formula  space group  case  method  remark  formation energy E_f [eV]
BaFeSi3  I4mm  neutral Fe monovacancy, 25 atoms per supercell, pure elements as reference  r2SCAN  -  -1.36
Mg2Ga5  I4/mmm  neutral Ga-on-Mg antisite, 28-atom cell, Mg-rich  r2SCAN  -  1.19
Se2S  P21  neutral Se monovacancy (site 2 of 2), supercell size: 48 atoms, chemical potential limit: S-rich  r2SCAN+D4+SOC  doubtful: it includes the strain energy of another functional's geometry  1.47
bandylite (H4CuBO4Cl)  -  neutral antisite Cl on the Cu sublattice, 44 atoms per supercell, pure elements as reference  r2SCAN+D3(BJ)  doubtful  5.40
Ti2WMoTe8  P-6m2  neutral Te-on-W antisite, 48-atom cell, from the pure elements  MACE-MPA-0 (machine-learned potential)  doubtful: it includes the strain energy of another functional's geometry  1.82
HfZrW2C4  C2/m  neutral Zr-on-W antisite, 32-atom cell, from the pure elements  PBEsol  doubtful: it relaxed to a cell whose proportions differ from the given one's by over 8%  -1.62
Cu4Ga3AlO8  P2/m  neutral Ga vacancy (site 1 of 3), 32-atom cell, from the pure elements  HSE06  doubtful: it includes the strain energy of another functional's geometry  8.34
SrB2NbO6  R-3  neutral O monovacancy, 30 atoms per supercell, pure elements as reference  PBEsol  -  5.29
Ca3Au2Zn9  C2/m  neutral Au-on-Ca antisite (next to 2 Au and 14 Zn), 28-atom cell, from the pure elements  r2SCAN+SOC  -  1.60
K2Ag2TiSe4  C222  neutral Ti monovacancy, 36 atoms per supercell, pure elements as reference  SOGGA  doubtful: it includes the strain energy of another functional's geometry  6.79
ScIn6GaN8  C2/m  neutral antisite Sc on the In sublattice (site 3 of 3), 32 atoms per supercell, pure elements as reference  PET-MAD-S 1.6+D3(BJ) (machine-learned potential)  -  -4.32
Hf3WO8  P2  neutral O vacancy (site 1 of 4), 24-atom cell, from the pure elements  PBEsol  -  5.48
Ti3Fe8Pt  P3m1  neutral Ti vacancy (next to 12 Fe, 1 Pt and 3 Ti), 36-atom cell, from the pure elements  SevenNet-0 (machine-learned potential)  -  2.93
InGa3Al3Sb7  P1  neutral O interstitial, 28-atom cell, from the pure elements  HSE06  doubtful: it includes the strain energy of another functional's geometry  -2.04
BaCo2Ga9  P6/mmm  neutral N interstitial, 24 atoms per supercell, pure elements as reference  HSE06  doubtful: it includes the strain energy of another functional's geometry  1.05
V4InAlC2  P-6m2  neutral Al-on-V antisite (site 2 of 2), 32-atom cell, from the pure elements  PBEsol  -  1.43